KAsSn2O6 [Amm2], at 6 GPa | TPSS | mh* (harmonic average over directions) 1.586 m_0
orthorhombic Ca4GaO8Ta [Cmmm, orthorhombic] | r2SCAN (remark: doubtful) | mh* (harmonic average over directions) 1.508 m_0